{"formula": "pristine NiAl(110)", "case": "ordered monolayer of the sulfonic acid C6H6O3S (R-SO3H → RSO3* + ½ H2, R = phenyl), molecules packed at 4.33 per nm², 2 to a cell", "xc": "optB88-vdW on rev-vdW-DF2 geometries", "remark": "not checked against measurements", "ΔE_rxn per molecule (vs uncoated surface + gas, negative if favourable) [eV]": -2.08}
{"formula": "CH2CCHC(ads) → CH2C(ads) + CHC(ads) on O-covered Ir(111), initial O coverage 3.9 atoms nm⁻²", "case": "slab cell with a surface area of 1.03 nm²", "xc": "optB88-vdW//rev-vdW-DF2", "remark": "the same calculation in rev-vdW-DF2 missed its lab check on clean surfaces' barriers", "forward barrier Ea,fwd, referenced to the adsorbed reactant [eV]": 1.46, "reverse reaction barrier with respect to separately adsorbed products [eV]": 0.89, "TS energy shift, covered minus clean surface, gas-referenced [eV]": 0.36}
{"formula": "unsupported 6-cation-layer Hf0.5Zr0.5O2 (110) slab cleaved from the tetragonal P42/nmc phase", "case": "Miller indices w.r.t. a = 3.6, b = 3.6, c = 5.2 Å, alternating Hf/Zr planes, 1×(3O→2N) per face, 26 Å² cell", "xc": "r2SCAN+rVV10", "remark": "not checked against measurements; it may have no barrier to the lower form; only metastable", "average bond length of 3-fold coordinated O at the surface with the lower vacuum level [Å]": 2.13, "average Bader charge of 3-fold cation-coordinated oxygen at the lower-vacuum-level surface [e]": -1.35}
{"formula": "In-Zn-O in the amorphous phase (In:Zn at. ratio 1:3)", "case": "O atom (neighbours Zn at 2.01 Å (which has 4 O), Zn at 2.01 Å (5 O), In at 2.09 Å (5 O), Zn at 2.10 Å (4 O)), defect-free, melt-quenched sample 6, broadened by 1 eV, energy scale aligned to the experimental peak of ZnO", "xc": "r2SCAN with a full core hole", "remark": "not checked against measurements; a learned potential made the glass", "O K-edge absorption cross section at the 1st of 4 peaks [Mb]": 1.09, "O K-edge XANES peak height (absolute cross section, 2nd of 4 peaks) [Mb]": 0.71, "O K-edge absorption cross section at the 3rd of 4 peaks [Mb]": 0.50, "O K-edge absorption cross section at the 4th of 4 peaks [Mb]": 0.47}
{"formula": "3C-SiC", "sg": "F-43m", "case": "Ga on Si's site, 3C polytype, charge 0, spin 1/2, about C3v symmetry, nucleus: Si with 4 C at 1.88 to 1.89 Å, 3.47 Å from the atom with the most spin, mean of 3 alike", "xc": "r2SCAN on HSE06 geometries", "remark": "the isotropic part lacks core polarization", "²⁹Si isotropic hf coupling (Axx + Ayy + Azz)/3 [MHz]": 6.39, "anisotropic HF interaction constant b for ²⁹Si (defined by A∥ = a + 2b) [MHz]": -0.20}
{"formula": "(0001) face of ruthenium with 25% of its hcp hollows filled by oxygen in a 2×2 superstructure", "case": "C atom (bonded to 3 H and C; 2.8 Å above the adsorbate-free surface's top heavy atom; one of 2 alike) of intact adsorbed Mo(NtBu)2(NMe2)2, adsorbate coverage of 0.57 per nm²", "xc": "RPBE ΔSCF on r2SCAN+rVV10 geometries", "remark": "its lab check passed, but had no case like this", "binding energy of the C 1s photoemission line (zero at the Fermi level, calibrated using one measured line) [eV]": 284.53}
{"formula": "gaseous CF3CF=CHF", "case": "name: (Z)-1,2,3,3,3-pentafluoropropene", "xc": "binary-encounter-Bethe (BEB) theory on G0W0 levels//ωB97X-D3(BJ)", "remark": "not checked against measurements", "total electron impact ionisation cross-section at 12 eV [Å²]": 0.0602, "total electron impact ionisation cross-section at 15 eV [Å²]": 0.299, "total electron impact ionisation cross-section at 20 eV [Å²]": 1.44, "total electron impact ionisation cross-section at 30 eV [Å²]": 4.62, "total electron impact ionisation cross-section at 50 eV [Å²]": 8.34, "total electron impact ionisation cross-section at 70 eV [Å²]": 9.94}
{"formula": "short-circuited TiN(111)/Hf0.5Zr0.5O2(001)/TiN(111) capacitor with a polar Pca2_1 film and Ti-terminated electrodes", "case": "t = 8 cation planes, cation-ordered alloy, rock-salt TiN strained to lattice-match the film, sharp single-domain model, P measured from the cubic fluorite phase, Ta substituted for the electrode metal in its first plane at the top interface, P directed toward the top interface", "xc": "LDA on r2SCAN+rVV10 geometries", "remark": "not checked against measurements", "out-of-plane internal field E_int in the film (positive if parallel to the polarization) [MV/cm]": 1.9}
{"formula": "a-SiOₓ (x = 1.75, Si40O70 model)", "case": "reaction Si-Si + NH3 → Si-NH2 + H-Si of one molecule with one Si-Si bond, for a typical Si–Si bond of 2.35 Å, with 3 O and 1 Si neighbors on the attacked atom and 3 O and 1 Si on the leaving atom, whose other bonds make angles of 102°, 103° and 132° with this bond", "xc": "transition-state theory on r2SCAN+rVV10", "remark": "not checked against measurements; the glass is a bond-switching model; other bonds change too; no tunnelling or back reaction", "common logarithm of the preexponential factor A in s⁻¹ (T = 900 °C, zero-point contribution included)": 12.4}
{"formula": "gaseous TeMe(NEt2)", "case": "name: (diethylamido)(methyl)tellurium", "xc": "binary-encounter-Bethe (BEB) theory on G0W0 levels//ωB97X-D3(BJ)", "remark": "not checked against measurements", "total electron impact ionisation cross-section at 8 eV [Å²]": 0.124, "total electron impact ionisation cross-section at 10 eV [Å²]": 1.12, "total electron impact ionisation cross-section at 12 eV [Å²]": 2.34, "total electron impact ionisation cross-section at 15 eV [Å²]": 5.05, "total electron impact ionisation cross-section at 20 eV [Å²]": 10.4, "total electron impact ionisation cross-section at 30 eV [Å²]": 17.6}
{"formula": "SiO2 on the polar faces of GaN", "case": "Si atom (bonded to 2 O at 1.64 to 1.67 Å, 1 N at 1.79 Å and 1 Ga at 2.48 Å; 1.4 Å from the defect's centre; 1.1 Å into the amorphous SiO2 from the interface at the N face (000-1) of GaN) at an O vacancy (charge 0; 1.7 Å into the amorphous SiO2 from the interface at the N face (000-1) of GaN) in a stack", "xc": "PBEsol ΔSCF on HSE06 geometries", "remark": "atoms' shifts narrowly missed their lab check; one small model of the interface; the frozen core made Si's shifts 12% too large in test molecules", "silicon 2p binding energy minus its average over the interior of the amorphous SiO2 lacking the defect [eV]": -0.94, "initial-state contribution to the Si 2p core-level shift relative to the mean line position inside defect-free amorphous SiO2 [eV]": 0.18, "final-state term in ΔEB(Si 2p), taking the interior mean of the defect-free amorphous SiO2 as zero [eV]": -1.12}
{"formula": "cubic WN", "sg": "Pm-3m", "case": "Cl at a vacancy trap on the W sublattice, Cl at W vacancy, 3 W and 7 N neighbours, host N displaced off lattice sites, vacancy formation included, Cl from HCl releasing H2, elemental W reference", "xc": "PBEsol on rescaled r2SCAN geometries", "remark": "not checked against measurements", "heat of solution without zero-point correction [eV]": 4.37, "energy of solution corrected for zero-point vibrations using r2SCAN frequencies [eV]": 4.38}
{"formula": "antipolar orthorhombic (Pbca) ZrO2 with S on 1.56% of the anion sites", "case": "no applied stress or strain, modeled with a Zr32O63S cell", "xc": "DFT (LDA)", "remark": "not checked against measurements", "ΔE vs. Pca2_1 [meV per formula unit]": -15.3}
{"formula": "Q³ α-cristobalite SiO2(101) surface (4.9 SiOH nm⁻²)", "case": "band of the O-H stretch of OH bonded to Hf and Si (one mode per cell) at the reacting site after the step O-HfBr3* + H2O → O-HfBr2(OH)* + HBr (earlier: HfBr4 binds at O-H and loses Br as HBr), 1.6 nm² per periodic cell", "xc": "r2SCAN+rVV10", "remark": "such values missed their lab check in r2SCAN+rVV10; the product may have lower forms", "ν̃_harm [cm^-1]": 3745, "anharmonic wavenumber estimated from a Morse potential [cm^-1]": 3556, "harmonic frequency with H replaced by D [cm^-1]": 2726}
{"formula": "Ga-Zn-O in the amorphous phase (Ga:Zn at. ratio 1:2)", "case": "O atom (bonded to 1 Ga and 2 Zn at 1.83 to 1.94 Å), sample 6, generated by quenching, no defect introduced", "xc": "DFT-r2SCAN", "remark": "such values missed their lab check; a learned potential made the glass", "¹⁷O quadrupole coupling constant (C_Q) [MHz]": 4.53, "EFG tensor asymmetry": 0.72}
{"formula": "surface reaction HCOOH_ads → HCOO_ads + H_ads on Mo(110) with 4.5 × 10¹⁴ cm⁻² of preadsorbed N(CH3)2", "case": "slab cell with a surface area of 1.12 nm²", "xc": "harmonic transition-state theory on RPBE//rev-vdW-DF2", "remark": "the layer rearranges into a higher form than its reference, and a lower one may exist; the barrier may be too high, as the path starts above the reactants' lowest state; the reactant is unbound in this method, so this means little", "200 °C forward rate constant, log10(k/s⁻¹)": 11.9, "300 °C forward rate constant, log10(k/s⁻¹)": 12.2, "400 °C forward rate constant, log10(k/s⁻¹)": 12.4}
{"formula": "the second transition state in the aqueous cleavage of the Si-N bond of Si(OSiH3)3-NHSiH3 (a cluster model of silicon oxynitride) by HF2⁻ with NH4⁺", "case": "3 further explicit waters, etchant at 1 mol/L, its parts already together, associative path; at this point: H transfer", "xc": "ωB97M-V/SMD//B3LYP-D4", "Wiberg bond order (WBO) of the silicon–nitrogen bond to the leaving group": 0.63, "IAO atomic charge at the Si centre [e]": 1.86, "IAO charge q(N) of the leaving atom [e]": -1.06}
{"formula": "wurtzite ZnO", "sg": "P6_3mc", "case": "Ag–Ga complex (AgZn–GaZn), charge +1, spin 1/2, about C1 symmetry, nucleus: O with 3 Zn at 1.93 to 1.99 Å and 1 Ag at 2.08 Å, 2.08 Å from the atom with the most spin", "xc": "r2SCAN on HSE06 geometries", "¹⁷O quadrupole coupling constant [MHz]": -1.78, "N↑ − N↓ in the atom's Voronoi cell [electrons]": 0.141}
{"formula": "Si vacancy with added 2 H near the interface of SiO2 on the polar faces of 4H-SiC", "case": "d = 0.7 Å into 4H-SiC, interface 1: SiO2/Si-face 4H-SiC(0001)", "xc": "DFT-HSE06", "remark": "one site in one model; this method missed its lab check", "isotropic C-13 hyperfine coupling of the atom with the most spin at charge state -1 [MHz]": 92.2}
{"formula": "(100) silicon with a 2×1 dimer reconstruction and every dimer atom singly H-terminated", "case": "etch step (*Si)2(*SiH)Si• + SF4(g) → (*Si)2(*SiH)SiF + SF3(g) (the dangling bond taking F from SF4), A_cell = 1.18 nm²", "xc": "HSE06-D3(BJ)//r2SCAN+rVV10", "remark": "this method missed its lab check on barriers; its electronic state is in doubt; semilocal DFT tends to lower or remove radicals' barriers", "transition-state energy relative to the adsorbed products [eV]": 1.79}
{"formula": "an extra Ag atom in amorphous SiO2 of ordinary density, built by bond switching", "case": "charge -1, mean over cells' lowest sites", "xc": "DFT-r2SCAN", "remark": "the glass is a bond-switching model", "net Bader charge of Ag [e]": -0.08, "total spin moment M_tot [μ_B]": 0.0}
{"formula": "adsorbed rhodium cluster of 4 atoms on clean monoclinic ZrO2(-111)", "case": "putative global minimum, unreacted with the surface", "xc": "rev-vdW-DF2", "remark": "the same calculation in r2SCAN+rVV10 missed its lab check; rests on an intact structure that is metastable against reacting with the surface", "energy per atom to break the cluster up completely into isolated adatoms on the surface [eV]": 1.12, "adatom detachment energy (one atom, final state an isolated adatom) [eV]": 2.12}
{"formula": "LiF surface with (100) orientation", "case": "reaction Li* + F* + Hacnac(g) → Li(acnac)* + HF(g) (acnac = 4-iminopent-2-en-2-olate) at a top Li atom (originally bonded to 5 F), 1.18 nm² slab cell", "xc": "r2SCAN+rVV10", "remark": "not checked against measurements", "reaction energy of the ligand's uptake [eV]": 1.45}
{"formula": "Al(CH3)2Cl_ad → Al(CH3)Cl_ad + CH3_ad on Ru-precovered RuAl(100) (Al-term., 22.3 Ru_ad/nm²)", "case": "slab cell with a surface area of 1.07 nm²", "xc": "rev-vdW-DF2", "remark": "the layer has a lower arrangement that the search missed; the surface itself rearranges; the layer rearranges into a lower form than its reference; the layer is metastable; the saddle is mainly another motion than the bond's breaking; further bonds break past the saddle", "stretched Al-C bond length in the TS geometry (bond breaking) [Å]": 2.37, "magnitude of the imaginary vibrational wavenumber at the saddle point, slab kept rigid [cm^-1]": 100, "net adsorbate charge at the transition state from Bader analysis [e]": 0.30, "zero-point energy correction to the forward activation energy [eV]": -0.02}
{"formula": "zinc-blende GaAs", "sg": "F-43m", "case": "Si on As's site next to a vacancy of As, charge -1, spin 1/2, about C1 symmetry, nucleus: Ga with 3 As at 2.51 to 2.65 Å and 1 Ga at 2.90 Å, 3.57 Å from the atom with the most spin", "xc": "DD-PBE0 on HSE06 geometries", "remark": "this charge is never the stable one", "N↑ − N↓ in the atom's Voronoi cell [electrons]": 0.046}
{"formula": "Al(C2H5)(OH)2 + H2O → Al(OH)3 + C2H6 protolysis transition state in the gas phase", "case": "singlet-state reaction", "xc": "ωB97X-D3(BJ)", "interatomic distance R(Al-C) of the cleaving bond [Å]": 2.10, "Al-C Mayer bond order (breaking bond)": 0.68, "interatomic distance R(H-O) of the cleaving bond [Å]": 1.18, "H-O Mayer bond order (breaking bond)": 0.53, "forming Al–O bond length [Å]": 1.87, "MBO(Al···O) for the bond being formed": 0.66}
{"formula": "alpha-Al2O3", "sg": "R-3c", "case": "La on Al's site next to a vacancy of O, net spin 0 μB at charge +2 and 1 μB at charge +1, in a metastable form at charge +1", "xc": "HISS + one-dimensional multiphonon theory with HSE06 coupling", "remark": "other routes probably dominate; such values missed their lab check badly, and real capture can be far faster", "electron capture cross section by direct multiphonon emission at 300 K for the defect in charge state +2 [cm²]": 1e-24}
{"formula": "gaseous MoCl(NCMe)2", "case": "name: bis(acetonitrile)chloromolybdenum", "xc": "binary-encounter-Bethe (BEB) theory on Hartree-Fock orbitals with an ωB97M-V threshold", "remark": "not checked against measurements", "electron-impact ionisation rate coefficient for Maxwellian electrons at kT = 2 eV [m³/s]": 5.2e-16, "electron-impact ionisation rate coefficient for Maxwellian electrons at kT = 3 eV [m³/s]": 3.8e-15, "electron-impact ionisation rate coefficient for Maxwellian electrons at kT = 5 eV [m³/s]": 2.4e-14, "electron-impact ionisation rate coefficient for Maxwellian electrons at kT = 10 eV [m³/s]": 1.3e-13}
{"formula": "surface reaction CH2CCCCH_ads → CH2CCC_ads + CH_ads at the Co/Si-terminated (110) surface of CoSi2", "xc": "r2SCAN+rVV10//rev-vdW-DF2", "remark": "not checked against measurements", "ΔE_rxn (species adsorbed separately) [eV]": 0.05}
{"formula": "single Al adatom on Al(111) with a 3:1 Al:Zr mixed surface layer", "xc": "r2SCAN+rVV10", "remark": "not checked against measurements; the added element's arrangement is assumed", "lowest hopping diffusion barrier [eV]": 0.216}
{"formula": "Si2H6 adsorbate on Ni/Si-terminated NiSi(111) with a preadsorbed Me-amd density of 1.9 nm⁻²", "case": "1.54 nm² cell, Me-amd: N,N'-dimethylacetamidinate", "xc": "rev-vdW-DF2", "remark": "this method missed its lab check on clean surfaces; an adsorbed state may be short-lived; the search may have missed a lower arrangement of the layer", "adsorption energy, with more negative values meaning stronger binding [eV]": -0.48}
{"formula": "single Mn adatom on monolayer MoSe2", "xc": "DFT-PBEsol", "remark": "the same calculation in r2SCAN+rVV10 missed its lab check on barriers; a closer site of lower spin may have been missed", "lowest hopping diffusion barrier [eV]": 0.331}